Computed values

MgZrSi2O7 in C2, no. 5, neutral copper interstitial (Cu_i), supercell of 33 atoms by r2SCAN meta-GGA -> largest shift of a host atom 0.787 Å
Sc2Co4MgZn in Amm2, no. 38 by HSE06 hybrid DFT -> calculated band gap 0.00 eV
HfIrPtNi in Pmmm, Fe substituting for Pt, 1 in 8 by DFT (PBEsol) -> density of states within about 0.4 eV of the Fermi level 0.659 states/eV per atom, spin polarisation near the Fermi level -13.43 %, net spin moment of the cell 4.765 μB, largest spin moment on one atom 2.383 μB
MgCu2SiS2Se2 in Fmm2, (110) surface, 13.8 Å film by BEEF-vdW (remark: doubtful: it includes the strain energy of another functional's geometry) -> surface energy 0.64 J/m2
Au6Sn3Bi in Cmc21, (010) surface, 10.8 Å film by DFT (PBEsol) -> calculated band gap 0.00 eV
LaAg2Si2 (100) in I4/mmm, no. 139, 4.3 Å slab by HSEsol -> work function 3.75 eV
Al2TiO5 in Cmc2_1, no. 36 by r2SCAN meta-GGA -> calculated widest gap near the Fermi level 3.729 eV, calculated gap between filled and empty levels 3.729 eV
BaPo in Fm-3m, (110) surface, 5.0 Å film by SCAN+rVV10 -> electron affinity 2.12 eV
GeSi11C2 in Cm, no. 8, neutral silicon antisite on the carbon site (Si_C) (site 2 of 2), supercell of 28 atoms by MS-PBEl -> density of states within about 0.4 eV of the Fermi level 0.034 states/eV per atom
MgYbGa4 (11-20) in P-6m2, no. 187, 10.9 Å slab by HSE12s (remark: doubtful: it includes the strain energy of another functional's geometry) -> surface energy 0.94 J/m2
Cs2ThH2S4 in P-1, (110) surface, 9.8 Å film by HSE12s -> electron affinity 1.73 eV
PdRuF6 in R-3 by DFT (PBEsol) -> energy of formation -1.47 eV/atom
KHS in R3m, Rb substituting for K, 1 in 12 by MACE-MPA-0 (machine-learned potential) -> substitution energy 0.04 eV
Fe4ZnGa in C2/m, (110) surface, 3.5 Å film by DFT-LDA -> density of states within about 0.2 eV of the Fermi level 1.103 states/eV per atom, spin polarisation near the Fermi level -54.44 %, largest spin moment on one atom 2.489 μB
Hf2Ni12P7 in P-6, no. 174, tantalum replacing hafnium (Ta_Hf) (15-fold site), 1 out of 4 by AM05 -> density of states within about 0.4 eV of the Fermi level 0.474 states/eV per atom
La2AgCu (110) in P4/mmm, no. 123, 7.9 Å slab by HISS (remark: doubtful: it includes the strain energy of another functional's geometry) -> surface energy 0.84 J/m2